Computed values

At the r2SCAN+rVV10 with HSE06 band edges level, an orthorhombic Ag3Sn (001) contact to tetragonal HfO2 (001), coincidence cell 3 (remark: this method failed a lab check: a barrier's change between two metals on one substrate) shows an electron barrier of 1.68 eV and a hole barrier of 4.62 eV.